First-principles data

MgV2O4 [I41/a] by PBE+U → E_form -2.7 eV atom⁻¹
AlCa2NbO6 [P4/mmm] by DFT-PBE → E_form -2.9 eV atom⁻¹
Cs2PbZnBr6 [P4/mmm] by PET-OMat-S (machine-learned potential) → E_form -1.4 eV atom⁻¹
NbSi4Ti2V [Pmm2] by DFT-PBE → E_form -0.4 eV atom⁻¹